Within r²SCAN, polar orthorhombic (Pca21) ZrO2 with La on 6.25% of the cation sites, Y on 6.25% of the cation sites and compensating vacancies on 3.12% of the O sites (stress-free, one quasi-random Zr28La2Y2O62 cell) (remark: not checked against measurements; the polar phase is strongly distorted) is found to have an average high-frequency dielectric constant ε∞ of 4.88.

tetragonal (P42/nmc) HfO2 with Al on 12.5% of the cation sites, Ge on 6.25% of the cation sites and compensating vacancies on 3.12% of the O sites (stress-free, one quasi-random Hf26Al4Ge2O62 cell) was studied in HSE (remark: not checked against measurements; the tetragonal cell is distorted, and is tetragonal only on average), where its average high-frequency dielectric constant ε∞ equals 4.18.